First-principles data

LiGaS2 (R3m); DFT-PBE; harmonic mean of the directional hole effective masses: 0.814 m0
CdHg₅Se₆ (P1, no. 1); DFT (r2SCAN); V/N: 27.3 Å3/atom
AlGaInO₆Sc (Cm, no. 8), under 2.5 GPa pressure; DFT-PBE; cell parameter a: 12.80 Å; unit cell dimension b: 3.209 Å; c lattice constant: 6.025 Å; density: 4.864 g/cc; mean NN distance: 1.904 Å; smallest first-neighbour distance of oxygen: 1.816 Å
SnSi2GeO8 (P1); AM05; effective mass of electrons: 0.68 m0
2H-Se₂W, -2% (0001) biaxial strain; GFN1-xTB (tight binding); computed VBM–CBM gap: 1.30 eV; vs measured: unstrained Se2W (2H, P63/mmc): band gap = 1.2 eV (bulk, indirect)
ordered CdS₀.₄Se₀.₂Te₀.₄ (I-4m2, no. 119), under uniaxial strain of +2.4% in the [001] direction, other dimensions fixed; DFT-PBE; mean NN distance: 2.707 Å; smallest first-neighbour distance of tellurium: 2.855 Å; longest Te–neighbour distance in the first coordination sphere: 2.856 Å
1T-Se₂Ti, +1.5% (0001) biaxial strain; DFT (r2SCAN); D(E) averaged from about 0.2 eV below to about 0.2 eV above EF: 0.216 states/eV per atom; average Fermi velocity: 3.579 10⁵ m/s
ordered InTe₀.₅S₀.₅ (P4/mmm, no. 123); PW91; D(E) averaged from about 0.2 eV below to about 0.2 eV above EF: 0.361 states/eV per atom; average Fermi velocity: 8.964 10⁵ m/s